Calculated properties

Na2CrTiSe4 (space group P2/m) / r2SCAN meta-GGA / site moments (Cr) 3.06 μB / site moments (Ti) 0.82 μB
FeCo7 (space group P4/mmm) / r2SCAN meta-GGA / site moments (Fe) 2.93 μB
LiUCl6 (space group C2) / r²SCAN+rVV10 / site moments (U) 1.09 μB
TiNbMn2 (space group P4/mmm) / r2SCAN meta-GGA / site moments (Ti) -0.45 μB / site moments (Nb) -0.34 μB / site moments (Mn) 0.86 μB
FeNiP (space group P4/nmm) / r2SCAN meta-GGA / site moments (Fe) 1.81 μB / site moments (Ni) -0.48 μB / site moments (P) -0.10 μB
Li4PaPu3S8 (space group R-3m) / r2SCAN meta-GGA / site moments (Pa) 1.01 μB / site moments (Pu) 4.89 μB
KO2 (potassium hyperoxide) (space group Immm) / r2SCAN meta-GGA / site moments (O) 0.32 μB
KCo2CrCl8 (space group R-3) / r²SCAN+U+rVV10 / site moments (Co) 2.55 μB / site moments (Cr) -2.71 μB
Sc2Co3Zn (space group R-3m) / r2SCAN meta-GGA / site moments (Sc) -0.26 μB / site moments (Co) 1.66 μB
VNi5Pt6 (space group Cmmm) / r2SCAN meta-GGA / site moments (V) -0.76 μB
CsKEu2Sb2 (space group P4mm) / r²SCAN+rVV10 / site moments (Eu) 6.91 μB
Nb2Co3Rh3 (space group Pmmm) / r2SCAN meta-GGA / site moments (Nb) -0.32 μB
Zr2AuAl3 (space group R-3m) / r2SCAN meta-GGA / site moments (Zr) 0.26 μB
Cs2NpPuSe4 (space group P2/m) / r²SCAN+rVV10 / site moments (Np) 3.73 μB / site moments (Pu) 4.87 μB
Pd14PtIn (space group Amm2) / r2SCAN meta-GGA / site moments (Pt) 0.28 μB
Ni2CrSe4 (space group Imma) / r2SCAN meta-GGA / site moments (Cr) 2.75 μB
Cs2TcOF5 (space group I4mm) / r2SCAN meta-GGA / site moments (Tc) 0.92 μB / site moments (O) 0.09 μB
HfNb3S6 (space group P6322) / r2SCAN meta-GGA / site moments (Hf) 0.27 μB
NaNpO(PO4) (space group C2/c) / r²SCAN+U / site moments (Np) 2.52 μB
EuReH9 (space group P63/mmc) / r2SCAN meta-GGA / site moments (Eu) 6.76 μB
Cs2PaI8 (space group C2/m) / r²SCAN+rVV10 / site moments (Pa) 0.10 μB
Ba2CeNpO6 (space group Fm-3m) / r²SCAN+U / site moments (Np) 2.56 μB
Na2FeRuO6 (space group P21/c) / r²SCAN+U / site moments (Fe) 3.91 μB / site moments (Ru) -0.48 μB
C8H8Cl2CoN4S2 (space group C2/c) / r²SCAN+rVV10 / site moments (Co) 2.43 μB / site moments (Cl) 0.05 μB